At the DFT-LDA level, tetragonal CdHg$_{2}$Zn$_{2}$Te$_{5}$ (100) [No. 119] (6.7 Å film) shows a VBM depth below vacuum of 5.14 eV. According to HSE, wolframite-type nickel molybdate (001) [No. 13] (9.7 Å film) (remark: not the ground state) has a VBM depth below vacuum of 7.76 eV. At the HSE level, tetragonal Cd$_{2}$SeTe (100) [No. 129] (8.3 Å film) (remark: doubtful: this k-mesh is coarse for a metal) shows a VBM depth below vacuum of 5.32 eV. According to r²SCAN, the (110) facet of cubic PbSe$_{2}$ (lead diselenide) [No. 205] (5.1 Å film) has a VBM depth below vacuum of 4.89 eV. According to MGGAC, tetragonal Li$_{6}$S$_{2}$Se (101) [No. 139] (15.8 Å film) has a VBM depth below vacuum of 5.62 eV. At the DFT-LDA level, monoclinic Cu$_{2}$HgGeSSe$_{3}$ (010) [No. 8] (4.0 Å film) shows a VBM depth below vacuum of 5.74 eV. At the rev-vdW-DF2 level, a sheet of TiSn2S6 [R-3] (2 layers) (remark: doubtful: the cells may differ in a second way, such as a distortion that only some of them made, so their differences needn't come from the stated change) shows a VBM depth below vacuum of 6.91 eV. According to r2SCAN+D3(BJ)-ATM, a 2D form of Sb₂OSSe [C2/m] (1 ML) has a VBM depth below vacuum of 5.37 eV. At the r2SCAN+SOC level, tetragonal SrScSn (100) [No. 129] (9.5 Å film) shows a VBM depth below vacuum of 3.00 eV. At the vdW-DF level, the (001) facet of monoclinic KTaO$_{3}$ (potassium tantalate) [No. 15] (10.5 Å film) shows a VBM depth below vacuum of 6.03 eV. At the HLE16 level, a (001)-oriented film of CaO$_{2}$ (calcium peroxide) (about 14 Å thick, with Ba for the outermost Ca) shows a VBM depth below vacuum of 2.88 eV. According to GGA-PBEsol, the (100) surface of SnSi2Ge3 [C2/m] (17.2 Å film, hydrogen-capped) has a VBM depth below vacuum of 4.40 eV. At the DFT-LDA level, the (001) surface of RbZnI3 [C2/m] (17.5 Å film) shows a VBM depth below vacuum of 5.85 eV. At the GAM level, a two-dimensional structure of alpha-arsenic (1 layer) shows a VBM depth below vacuum of 5.39 eV. According to r2SCAN+D3(BJ), a two-dimensional structure of monoclinic NbTeI$_{3}$ [No. 13] (1 layer) has a VBM depth below vacuum of 5.41 eV. At the BEEF-vdW level, the (100) surface of La2NBi [P4/nmm] (7.2 Å film) shows a VBM depth below vacuum of 3.16 eV. According to GGA-PBEsol, hexagonal AuCuGa$_{2}$O$_{4}$ (11$\bar{2}$0) [No. 187] (6.0 Å film) has a VBM depth below vacuum of 4.76 eV. At the HSE level, tetragonal Ga$_{2}$SiSe (110) [No. 122] (4.0 Å film) shows a VBM depth below vacuum of 5.65 eV. At the HSE level, a two-dimensional structure of LiZnCl$_{3}$ shows a VBM depth below vacuum of 8.82 eV. At the r²SCAN level, the (001) surface of CdZrF6 [Fm-3m] (16.9 Å film) shows a VBM depth below vacuum of 10.19 eV. According to TM, the (010) surface of CaBiO3 [P21/c] (6.0 Å film) has a VBM depth below vacuum of 5.60 eV. According to rVV10, a two-dimensional structure of monoclinic V$_{2}$Pt$_{3}$S$_{3}$Se$_{7}$ [No. 8] (1 layer) (remark: doubtful) has a VBM depth below vacuum of 5.18 eV. At the r²SCAN level, cubic RhAsTe (001) [No. 198] (12.3 Å film) shows a VBM depth below vacuum of 4.93 eV. According to HSE06@PBE, monoclinic LaCO (010) [No. 12] (5.9 Å film) has a VBM depth below vacuum of 5.14 eV.